Task: estimate the SOGGA result for a Co_Cu center in HfCu2Sr2Se5 (space group C2/m) (with 16.7% cobalt).
Answer: total magnetic moment per cell 2 Bohr magnetons and largest on-site spin moment 1.767 Bohr magnetons

Q: What does MACE-MPA-0 (machine-learned potential) give for GaScO3 (space group C2/c) (remark: without LO-TO splitting)?
A: The highest phonon wavenumber at q = 0 (without LO–TO splitting) is 689 cm⁻¹.

Task: estimate the HSE06+D3(BJ) result for Cl substituting for S (next to 2 Hf and 1 V) in Hf2ZrVS8 (space group P2/m) (1 in 16) (remark: doubtful: it includes the strain energy of another functional's geometry).
Answer: ΔE_sub -1.26 eV

Q: What does MACE-MPA-0+D3(BJ) (machine-learned potential) give for a neutral O_i center in Ga6NP5 (space group C222) (24-atom supercell, elemental reference states)?
A: The formation energy E_f is -1.35 eV.

Task: estimate the PBEsol result for BiSb3V4O16 (space group P2) (remark: doubtful: two programs disagree under PBEsol).
Answer: conduction-band effective mass 1.66 m_0

Task: estimate the r²SCAN+SOC result for MoVSb4 (space group Cm).
Answer: electronic density of states near the Fermi level (within about 0.4 eV) 0.480 states/eV per atom

Q: What does HSE06 give for a (100)-oriented strontium zinc oxide surface (space group Pnma) (slab thickness = 14.5 Å)?
A: The valence band maximum below the vacuum level is 5.94 eV.

Task: estimate the LDA result for a Cd_Ga center (next to 1 Au and 4 Te) in GaAuTe2 (space group P1) (1 out of 8).
Answer: calculated largest gap near EF 0.302 eV and calculated HOMO-LUMO gap 0.000 eV

Task: estimate the HSE06 result for Cd substituting for Zn in ZnNiGaO4 (space group Imma) (1 in 4).
Answer: total magnetic moment per cell 4 Bohr magnetons and largest on-site spin moment 0.888 Bohr magnetons

Q: What does r²SCAN0 give for ordered Mg0.125Cd0.375Zn0.5O (space group Pm)?
A: The calculated largest gap near EF is 2.916 eV and the calculated HOMO-LUMO gap is 2.916 eV.

Q: What does BEEF-vdW give for a neutral Ti_Co center (site 2 of 4) in Al2Co8WTi (space group P3m1) (36-atom supercell, elemental reference states) (remark: doubtful: it includes the strain energy of another functional's geometry)?
A: The formation energy E_f is -0.42 eV.

Q: What does r2SCAN give for PtIr5 (space group Cmmm)?
A: The atomic volume is 14.4 Å3/atom.

Task: estimate the WC result for the (100) surface of CoGa2 (space group I4/mmm) (7.9 Å film) (remark: doubtful: it includes the strain energy of another functional's geometry).
Answer: specific surface energy 1.55 J/m²

Task: estimate the r2SCAN result for the (101) surface of Zr3Fe2Au (space group P4/mmm) (5.9 Å film) (remark: doubtful).
Answer: net magnetic moment μ 0.26 μB/atom

Q: What does r²SCAN+SOC give for NbSi2C3 (space group Imm2)?
A: The calculated band-gap energy is 0.00 eV.

Q: What does HSE06 give for ZnAgPdBa (space group R3m)?
A: The calculated band-gap energy is 0.00 eV.

Q: What does LDA give for a (11-20)-oriented NiTaSi surface (space group R-3m) (slab thickness = 7.7 Å) (remark: doubtful: it includes the strain energy of another functional's geometry)?
A: The specific surface energy is 2.41 J/m².

Q: What does LDA give for In3RhMg12 (space group P4/mmm)?
A: The electronic density of states near the Fermi level (within about 0.4 eV) is 0.408 states/eV per atom.

Task: estimate the r2SCAN result for a (001)-oriented Au3Pd4 surface (space group Immm) (slab thickness = 9.9 Å).
Answer: specific surface energy 1.61 J/m²

Task: estimate the r2SCAN result for a Zn_Ge center (site 3 of 3) in AgPt3La2Ge4 (space group C222) (1 out of 12).
Answer: a 6.264 Å, lattice parameter b 6.277 Å, c-axis length 10.08 Å, avg. dopant–NN distance (5 neighbors) 2.599 Å and per-atom volume change ΔV/V0 0.087 %

Task: estimate the PET-OMat-S (machine-learned potential) result for a neutral Ti vacancy in Ti6NO (space group R-3) (32-atom cell, from the pure elements).
Answer: formation energy E_f 2.79 eV

Q: What does r2SCAN give for SnMg2SrSi (space group I4mm)?
A: The a is 4.632 Å, the c-axis length is 11.79 Å, the mass per unit volume is 3.716 g/cm³, the average nearest-neighbour interatomic distance is 2.875 Å and the shortest interatomic distance d_min is 2.681 Å.

Q: What does r2SCAN give for Ti4Nb4Zn (space group I4/mmm)?
A: The a is 9.445 Å and the c-axis length is 3.420 Å.

Q: What does WC give for a neutral V_Si center (next to 5 Si, 2 Ti, 2 W and 1 Zr) in ordered Zr0.5Ti0.5WSi4 (space group C222) (24-atom simulation cell)?
A: The electronic density of states near the Fermi level (within about 0.4 eV) is 0.330 states/eV per atom.

Task: estimate the PBEsol result for a neutral Ti_Cu center in AlCuTi4 (space group P4/mmm) (24-atom supercell, elemental reference states).
Answer: formation energy E_f 1.02 eV

Q: What does LDA give for In7GeN6As2 (space group Pmm2) (well-separated dopants)?
A: The electronic density of states near the Fermi level (within about 0.4 eV) is 0.121 states/eV per atom.

Q: What does PBEsol give for MgZn6O7 (space group R3m)?
A: The calculated largest gap near EF is 0.798 eV and the calculated HOMO-LUMO gap is 0.798 eV.

Task: estimate the DD-r²SCANH result for H substituting for O (site 2 of 3) in SrSnO3 (space group P21/m) (1 in 18).
Answer: calculated HOMO-LUMO gap 2.759 eV, total magnetic moment per cell 1 Bohr magnetons and largest on-site spin moment 0.213 Bohr magnetons

Q: What does MACE-MPA-0 (machine-learned potential) give for Ga6AsP4Sb (space group P1)?
A: The heat of formation is -0.22 eV atom⁻¹.

Q: What does HSE06@PBE give for the (111) surface of antifluorite Mg2Ge (space group Fm-3m) (11.0 Å film)?
A: The valence band maximum below the vacuum level is 3.51 eV.

Task: estimate the LDA (VWN) result for a Tl_Al center in Al2GaY (space group P4/mmm) (1 out of 16).
Answer: electronic density of states near the Fermi level (within about 0.4 eV) 0.363 states/eV per atom

Task: estimate the PBEsol result for a (110)-oriented PdMo2V3 surface (space group P4/mmm) (slab thickness = 8.7 Å).
Answer: electronic density of states near the Fermi level (within about 0.2 eV) 1.050 states/eV per atom